When BaPuO2N (P4/mmm, #123) is calculated with r²SCAN, the absolute value of the spin moment μS at the Pu site (SOC included) is 2.84 μB.